Simulation summary

r2SCAN meta-GGA run on Mg3WO6 [R-3] finished: energy of formation = -2.8 eV per atom